First-principles data

We ran LDA on Lu-doped polar orthorhombic ZrO2 (Pca2₁) with Lu on 6.25% of cation sites and charge-compensating vacancies on 1.56% of O sites (ε_biax = 0%, (111) film, one Zr30Lu2O63 SQS, monodomain, axes: 1 long, 3 along P (P = 0 in fluorite)) (remark: not checked against measurements) and found that its C11 is 384 GPa, its C22 is 384 GPa, its C33 is 377 GPa, its C23 is 135 GPa, its C13 is 131 GPa and its C12 is 165 GPa.

When the reaction Hf(NMe2)4 → HfC8H24N4(H)* (in which the surface's O-H bond parts, with what it took from the surface in brackets; Hf(NMe2)4 = tetrakis(dimethylamido)hafnium) at a full inhibitor layer of CF3COOH (bound by CF3COOH + OH* → C2O2F3* + H2O; 4.2 per nm²), less one molecule per cell, on a-HfO2 with an OH site density of 6.7 sites/nm² (10 Pa gas pressure, 1.19 nm² cell) is calculated with transition-state theory on HSE06-D3(BJ)//r2SCAN+rVV10 (remark: not checked against measurements; from a constrained structure, not a true saddle; one patch of a glass that a learned potential made; the product can fall back, so it assumes a further step that takes 1 s; with estimated vibrations), the base-10 logarithm of the per-site net rate in s⁻¹ at 150 °C, assuming no competing reactions is -10.9, the base-10 logarithm of the per-site net rate in s⁻¹ at 250 °C, assuming no competing reactions is -12.8 and the base-10 logarithm of the per-site net rate in s⁻¹ at 350 °C, assuming no competing reactions is -14.1.